{"formula": "CrB-type TaB", "case": "Cl atom occupying a B lattice site, 7.14% Cl substitution", "xc": "DFT-PBEsol", "average DOS within approximately ±0.4 eV of the Fermi level [states/eV per atom]": 0.294}
{"formula": "Ge1 Ni2 Pt4 Si2", "sg": "Pm", "case": "Sb atom occupying a Si lattice site (site 2 of 2), 1/8 substitution", "xc": "DFT-PBEsol", "average DOS within approximately ±0.4 eV of the Fermi level [states/eV per atom]": 0.260}
{"formula": "Ca2 Cu4 Ge3 Zn1", "sg": "P4̄m2", "case": "neutral C interstitial, calculated in a cell of 30 atoms", "xc": "DFT-PBEsol", "average DOS within approximately ±0.4 eV of the Fermi level [states/eV per atom]": 0.372}
{"formula": "As1 Pd4 Sn3 Sr2", "sg": "P4̄m2", "case": "neutral Sn-site vacancy (5-fold site), calculated in a cell of 30 atoms", "xc": "HSE12", "average DOS within approximately ±0.4 eV of the Fermi level [states/eV per atom]": 0.318}